tBuNH2 adsorbed on amorphous HfO2 with 6.7 OH per nm², coverage 0.84 per nm², intact | r2SCAN+rVV10 (remark: one small patch, and a learned potential made the glass) | net Bader charge on the adsorbate 0.06 e | vacuum level shift on adsorption -0.38 eV
GaN in the B4 (wurtzite) structure, (0001) film at +3% biaxial strain, lowest unconstrained path found for polarization reversal in 48 formula units | DFT-PBEsol (remark: not checked against measurements) | switching barrier 101.2 meV per formula unit
amorphous multicomponent oxide with In, Ga and Zn cations in a mole ratio of 1:3:6, Zn atom (neighbours O at 1.93, 1.98 and 2.03 Å; H at 1.73 Å; nearest metal Zn at 3.04 Å; 1.73 Å from the defect) at an O vacancy holding one H (charge 0; as H on metal; the missing O was bonded to 1 Ga and 3 Zn; nearest metals Ga at 1.8 Å, Zn at 1.9 Å, Zn at 2.4 Å, Zn at 2.7 Å and Ga at 2.9 Å) | HSE06 on r2SCAN geometries (remark: not checked against measurements; a learned potential made the glass; it may ionize in a larger cell; the isotropic part lacks core polarization; this form is never the stable one in HSE06) | isotropic ⁶⁷Zn hyperfine coupling 87.6 MHz | principal ⁶⁷Zn hyperfine value (smallest in size) 83.4 MHz | principal ⁶⁷Zn hyperfine value (middle in size) 84.5 MHz | principal ⁶⁷Zn hyperfine value (largest in size) 94.8 MHz
gas-phase reaction Hdmpd → dmpd + H, Hdmpd: 2,4-dimethyl-1,3-pentadiene, dmpd: 2,4-dimethylpentadienyl | PBE0-D3(BJ) (remark: not checked against measurements) | reaction enthalpy at 298 K 331.7 kJ/mol | reaction entropy at 298 K and 1 bar 101 J/(mol K)